Calculated properties

| crystal | space group | system | method | remark | result |
|---|---|---|---|---|---|
| clean Si(111) 2×2 adatom reconstruction | - | band of the rock of AsH2 bonded to Si (one mode per cell) at the reacting site after the step AsH3(g) → AsH2* + H* (at an adatom and the nearest rest atom (bare Si and bare Si)), slab model with a cell area of 1.5 nm² | r²SCAN+rVV10 | the product may have lower forms | harmonic wavenumber 602 cm-1; harmonic wavenumber with D in place of H 438 cm-1 |
| hydroxyl-covered wurtzite-type ZnO(0001) bearing 5.6 bridge-bonded OH groups per square nanometer | - | Si atom (bonded to 3 H and N, and to O of the surface; one of 2 alike) of intact adsorbed trisilylamine, adsorbed at an areal density of 0.92/nm² | r²SCAN ΔSCF on r²SCAN+rVV10 geometries | not checked against measurements; the slab has an unscreened polarization field; at best metastable, as a reacted form is lower; a bond of the surface opens | core-level Si 2p3/2 binding-energy shift (relative to Si bonded to 3 H and N in gaseous SiH3(NSi2H6)) -2.79 eV; initial-state part of the Si 2p3/2 shift (relative to Si bonded to 3 H and N in gaseous SiH3(NSi2H6)) -1.13 eV; final-state (screening) part of the Si 2p3/2 shift (relative to Si bonded to 3 H and N in gaseous SiH3(NSi2H6)) -1.66 eV |
| Y-doped polar orthorhombic HfO2 (Pca2₁) with Y on 12.5% of cation sites, compensating vacancies on 3.12% of O sites, and the dopants filling adjacent cation planes normal to b in turn | - | Hf28Y4O62 supercell, cell shape and volume relaxed to zero stress | DFT-HSE06 | not checked against measurements | computed band gap (counting any defect levels) 5.4 eV |
| InGaZnO4 (R3m) with S on 1.56% of the O sites (7.7×10²⁰ cm⁻³) | - | crystal with Ga and Zn in separate layers, periodic array of neutral dopants, site beside 1 Ga and 3 Zn, at the undoped r2SCAN lattice, site symmetry 3m, no spin-orbit coupling | LAK on r²SCAN geometries | not checked against measurements; another form is close in energy, and other methods may prefer it | shift on doping of the lowest level into which the valence band edge splits -0.186 eV; spectral weight of the lowest level into which the valence band edge splits 38 %; shift on doping of the second-lowest level into which the valence band edge splits 0.172 eV; spectral weight of the second-lowest level into which the valence band edge splits 55 % |
| gas-phase ligand exchange ScCp2Cl + SiH3N(CH3)2 → Sc(N(CH3)2)Cp2 + SiH3Cl | - | - | collision-limit rate theory on r²SCAN-D4//ωB97X-D3(BJ) | not checked against measurements; no saddle was found, and the real rate may be far lower | log10 of an upper bound on the rate constant in cm³ molecule⁻¹ s⁻¹ (100 °C, high-pressure limit) -23.5; log10 of an upper bound on the rate constant in cm³ molecule⁻¹ s⁻¹ (200 °C, high-pressure limit) -20.9; log10 of an upper bound on the rate constant in cm³ molecule⁻¹ s⁻¹ (300 °C, high-pressure limit) -19.2; log10 of an upper bound on the rate constant in cm³ molecule⁻¹ s⁻¹ (400 °C, high-pressure limit) -18.0 |
| non-crystalline In-Zn oxide of metal composition In:Zn = 1:1 | - | Zn atom (bonded to 4 O; 2.62 Å from the defect) at an O vacancy with one H 2.0 Å away (charge -1; as H on metal; the missing O was bonded to 3 In and 1 Zn; the metals nearest to the vacant site are Zn at 1.5 Å, In at 2.0 Å, In at 2.3 Å, In at 2.8 Å and In at 3.0 Å) | DFT-r2SCAN | not checked against measurements; a learned potential made the glass; it may ionize in a larger cell; metals trap two of the electrons, and in HSE06 such forms are almost never as stable as charge +1; without the cell's charged background, about 0.2 eV higher per unit of positive charge; with the core hole its sign may differ | initial-state Zn 1s binding-energy shift (relative to its element's mean in the defect-free film) 0.06 eV; initial-state Zn 1s binding-energy shift (relative to the same atom without the defect) -0.01 eV |
| isolated ZnO(0001) slab of 7 cation planes built from the P6_3mc wurtzite phase | - | 2×2 cell, with 2 × (OH⁻ added on the positive face and H⁺ added on the negative face), doped with 1 Ga for Zn and 1 N for O per 36 Å² cell, dopants in the outermost cation layer at the polarization's negative face | LDA on r²SCAN+rVV10 geometries | the same calculation in r2SCAN+rVV10 missed its lab check | segregation energy from the film's middle (negative if favorable) -1.209 eV per Ga |
| fluorinated monoclinic HfO2(-111), with 18.3 F per nm², after 4.6 exchanges per nm² of O for 2 F | - | one impact of a neutral 25 eV Ar atom, incident along the normal, on a line that passes 0.85 Å from F 2.1 Å below the top and 1.61 Å from Hf 2.9 Å below the top, slab at 0 K, depths below the host's highest atom, negative above it | r²SCAN molecular dynamics | the total energy wasn't well conserved; one trajectory, not a mean | kinetic energy of the projectile (at 1.2 fs) 25.02 eV; kinetic energy of the projectile (at 7.1 fs) 25.03 eV; kinetic energy of the projectile (at 13 fs) 25.01 eV; kinetic energy of the projectile (at 18.9 fs) 24.82 eV; kinetic energy of the projectile (at 24.8 fs) 23.72 eV; kinetic energy of the projectile (at 30.9 fs) 18.97 eV |
| the reaction SiHCl3* → SiHCl2* + Cl* on Si-terminated NiSi2(111) precovered with 8.7 Cl per nm² | - | 1.15 nm² cell | RPBE//rev-vdW-DF2 | the barrier may be too high, as the path starts above the reactants' lowest state; the surface itself rearranges; the layer rearranges into a higher form than its reference, and a lower one may exist; it binds differently on the clean surface | energy of the transition state less that on the clean surface, both relative to the gas 3.45 eV |
| amorphous In-Ga oxide (In:Ga = 1:2) | - | O atom (neighbours Ga at 1.91 Å (which has 4 O), Ga at 1.93 Å (5 O), In at 2.05 Å (5 O); 1.44 Å from the defect) at an O vacancy (charge +2; the missing O was bonded to 1 In and 2 Ga; nearest metals Ga at 1.7 Å, Ga at 2.0 Å, In at 2.5 Å, Ga at 3.0 Å and Ga at 3.0 Å) | r²SCAN with half a core hole | such values missed their lab check; a learned potential made the glass | shift of the onset of the O K-edge absorption (relative to the same atom without the defect) 0.52 eV; shift of the centroid of the O K-edge absorption (relative to the same atom without the defect) -0.04 eV |
| diffusion of the pair of substitutional Ag and a vacancy on Al sites along the Σ5 (210)[001] symmetric tilt grain boundary in L12 Al3Sc | - | - | DFT-PBEsol | not checked against measurements | migration barrier (along [001]) 0.68 eV; migration barrier (along [1-20]) 1.04 eV; migration barrier in the easiest direction minus the bulk's -0.46 eV; migration barrier in the easiest direction minus the bulk's, plus the segregation energy -1.87 eV |
| gaseous MoBrCl4 | - | - | ωB97X-D3(BJ) | - | dipole moment 1.00 D |
| non-crystalline Ga-Zn oxide of metal composition Ga:Zn = 5:1 | - | Ga atom (bonded to 4 O; 3.76 Å from the defect) at interstitial H (charge +1; as a hydroxyl; nearest metals Ga at 2.3 Å, Zn at 2.4 Å, Zn at 2.8 Å, Ga at 3.0 Å and Ga at 3.3 Å) | DFT-r2SCAN | such values missed their lab check; a learned potential made the glass | quadrupole coupling C_Q of ⁷¹Ga 17.9 MHz; field-gradient asymmetry η 0.46 |
| a-InGaZnO (In:Ga:Zn = 1:3:2) | - | Zn atom (bonded to 3 O; to 4 O without the defect; 1.84 Å from the defect) at an O vacancy (charge 0; the missing O was bonded to 1 In and 2 Zn; nearest metals Zn at 1.8 Å, In at 1.8 Å, Zn at 1.8 Å, In at 3.4 Å and In at 3.4 Å) | LAK on r²SCAN geometries | such values missed their lab check; a learned potential made the glass | quadrupole coupling C_Q of ⁶⁷Zn 14.4 MHz |
| P substituting for Mo at the coincidence interface of tetragonal MoSi2(110) with β-Si3N4(0001) | - | most stable site, one solute atom per 0.53 nm², matched at 3:1 surface cells, rotated by 29.9°, Si3N4 strained by 3.1% and 2.8% | DFT-r2SCAN | an idealized interface, with no sites tried inside the Si3N4 | shortest P-Si distance from the solute 2.26 Å; shortest P-N distance from the solute 2.99 Å; shortest P-Mo distance from the solute 3.05 Å; Bader charge of the P solute -1.39 e; Hirshfeld magnetic moment of the P solute 0.00 μB; Voronoi volume of the P solute 16.1 Å³ |
| the gas-phase ligand exchange TiHCpCl2 + AlH3 → TiH2CpCl + AlH2Cl | - | - | ωB97X-D3(BJ) | - | Ti-H distance (new bond in the first product) 1.68 Å; Ti-H Mayer bond order (new bond in the first product) 0.94; Hirshfeld charge on the Ti in the first product 0.34 e; Al-Cl distance (new bond in the second product) 2.10 Å; Al-Cl Mayer bond order (new bond in the second product) 1.18; Hirshfeld charge on the Al in the second product 0.52 e |
| interstitial oxygen near the interface between amorphous Al2O3 and the underlying amorphous SiO2 | - | 5.6 Å into the amorphous SiO2 from interface 1, bonded to 1 O + 1 Si at charge +1, bonded to 2 Si at charge -2, Fermi level at the VBM of amorphous Al2O3, against O2 molecules | DFT-r2SCAN | one site in one model; not converged with the cell's size; not checked against measurements | formation energy (charge 0) 0.37 eV; formation energy (charge -1) 3.12 eV |
| gas-phase oxidative addition Rh(hfac)(CO)2 + Si2H6 → Rh(SiH3)2(hfac)(CO)2, hfac = 1,1,1,5,5,5-hexafluoropentane-2,4-dionate | - | hfac: hexafluoroacetylacetonate | transition-state theory with Eckart tunneling on PW6B95-D3(BJ)//ωB97X-D3(BJ) | the same calculation in ωB97M-V missed its lab check on rates; may be far slower at low pressure | log10 of the rate constant in cm³ molecule⁻¹ s⁻¹ (100 °C, high-pressure limit) -24.6; log10 of the rate constant in cm³ molecule⁻¹ s⁻¹ (200 °C, high-pressure limit) -22.6; log10 of the rate constant in cm³ molecule⁻¹ s⁻¹ (300 °C, high-pressure limit) -21.2; log10 of the rate constant in cm³ molecule⁻¹ s⁻¹ (400 °C, high-pressure limit) -20.2 |
| gaseous RhCp(C2H4)(CO) | - | name: carbonyl(cyclopentadienyl)(ethylene)rhodium | binary-encounter-Bethe (BEB) theory on G0W0 levels//ωB97X-D3(BJ) | not checked against measurements | total electron-impact ionization cross section at 8 eV 0.111 Å²; total electron-impact ionization cross section at 10 eV 1.02 Å²; total electron-impact ionization cross section at 12 eV 2.62 Å²; total electron-impact ionization cross section at 15 eV 5.51 Å²; total electron-impact ionization cross section at 20 eV 11.2 Å²; total electron-impact ionization cross section at 30 eV 19.6 Å² |
| non-crystalline In-Zn oxide of metal composition In:Zn = 5:1 | - | Zn atom (bonded to 4 O; 3.84 Å from the defect) at an O vacancy holding one H (charge +1; as H on metal; the missing O was bonded to 3 In and 1 Zn; nearest metals In at 2.1 Å, In at 2.2 Å, In at 2.6 Å, Zn at 3.3 Å and In at 3.4 Å) | LAK on r²SCAN geometries | such values missed their lab check; a learned potential made the glass | quadrupole coupling C_Q of ⁶⁷Zn 25.1 MHz |
| a-InGaZnO (In:Ga:Zn = 1:2:1) | - | O atom (bonded to 2 Ga and 1 Zn at 1.82 to 1.97 Å), non-defective cell, melt-quench realization 6 | HSE06 on r²SCAN geometries | such values missed their lab check; a learned potential made the glass | quadrupole coupling C_Q of ¹⁷O -4.29 MHz |
| bare monoclinic ZrO2(-111) | - | ordered monolayer of the carboxylic acid C12H22O2 (R-COOH → RCOO* + H*, R = undec-10-enyl, H* on a surface anion), 4.51 molecules per nm², 2 per cell | rev-vdW-DF2 | not checked against measurements | reaction energy per molecule (from the uncoated surface and the gas, negative if favourable) -2.67 eV; reaction energy per area (from the uncoated surface and the gas, negative if favourable) -12.1 eV/nm² |
| cubic diamond (C) | - | F at an interstitial site, defects of charge -1 at 1 × 10²⁰ cm⁻³, no scattering by free electrons or holes | PBEsol (partly with r²SCAN force constants) + T-matrix and Boltzmann transport | the same calculation in r2SCAN missed its lab check on dopants that give free carriers; may not be converged in the phonon mesh; from a small supercell, whose images affect the defect strongly; rough, as an atom is too loosely held to be harmonic | lattice thermal conductivity at 300 K (with only the defect's force-constant change, as if it had no mass) 722 W/(m K) |
| NbAl3 | I4/mmm | K migration by the vacancy mechanism, on Al's site, paired with a vacancy of Al | PBEsol on r²SCAN geometries | not checked against measurements | solute-vacancy binding energy (positive if they attract) 0.36 eV |